{"compound": "amorphous oxide with a metal composition of In:Ga:Zn = 3:2:1", "system": "Ga atom (bonded to 4 O; to 5 O without the defect; 3.04 Å from the defect) at interstitial H (charge +1; as a hydroxyl; nearest metals Ga at 2.3 Å, Zn at 2.5 Å, Ga at 2.7 Å, In at 2.7 Å and Ga at 3.0 Å)", "method": "r²SCAN", "remark": "such values missed their lab check; a learned potential made the glass; the sign means little, as η is near 1", "quadrupole coupling C_Q of ⁷¹Ga [MHz]": -16.1, "field-gradient asymmetry η": 1}
{"compound": "cubic Y2O3", "system": "ruthenium interstitial defect, at the energy minimum of the migration path", "method": "r²SCAN", "remark": "not checked against measurements", "relaxation volume (charge +1, Fermi level at the valence band top) [Å³]": 8.0, "relaxation volume (charge +1, Fermi level at the conduction band bottom) [Å³]": 12.4}
{"compound": "the reaction Ti(N(CH3)2)3(Cp)* → Ti(cyclo[CCHCHCHCH])(N(CH3)2)3* + H* on Si-terminated C54-TiSi2(111) precovered with 2.8 (Cp) per nm²", "system": "1.82 nm² cell", "method": "harmonic transition-state theory on RPBE//rev-vdW-DF2", "remark": "may be too fast, as any rise to the separated fragments isn't counted", "log10 of the reaction probability per collision from the gas (300 °C, if the layer doesn't block it)": -38.8}
{"compound": "non-crystalline Ta2O5 with 4.7 surface OH per nm²", "system": "reaction O-H* + O-Hf(NEtMe)3* → (O)2Hf(NEtMe)2* + HNEtMe (later ligand exchange; following O-H* + Hf(NEtMe)4 → O-Hf(NEtMe)3* + HNEtMe; the grafted Hf is bonded to one O and one OH of the surface), surface cell area 1.27 nm²", "method": "RPBE//r2SCAN+rVV10", "remark": "r2SCAN+rVV10 missed its lab check on barriers; may be largely strain; one patch of a glass that a learned potential made", "activation barrier (largest rise from a minimum to a saddle) [eV]": 0.08, "reverse barrier (from the adsorbed products) [eV]": 1.19, "overall barrier (largest rise from any state to a later one, desorption included) [eV]": 0.08}